| formula | symmetry | case | theory | remark | result |
|---|---|---|---|---|---|
| a-InGaZnO₄ at a low density of 5.24 g/cm³ | - | O atom (bonded to 2 Ga and 1 Zn; 3.44 Å from the defect) at an O vacancy holding two H (charge 0; as two H on metals; the missing O was bonded to 1 In, 1 Ga and 1 Zn; nearest metals Ga at 1.7 Å, Zn at 1.8 Å, In at 2.7 Å, Zn at 2.8 Å and In at 3.5 Å) | r²SCAN | such values missed their lab check; a learned potential made the glass | quadrupole coupling C_Q of ¹⁷O 4.64 MHz; field-gradient asymmetry η 0.78 |
| alpha-quartz silicon(IV) oxide | P3₂21, no. 154 | defect pair of a substitutional phosphorus impurity at the silicon site and a substitutional boron impurity at the silicon site (P_Si–B_Si), global-minimum configuration found for each charge state | r²SCAN | not checked against measurements | relaxation volume (charge 0) -14.0 Å³; slope of the formation energy with tensile biaxial strain in the (001) plane (charge 0) 62 meV/%; slope of the formation energy with tensile strain under uniaxial stress along [100] (charge 0, minimum over orientations) 21 meV/%; slope of the formation energy with tensile strain under uniaxial stress along [100] (charge 0, maximum over orientations) 32 meV/% |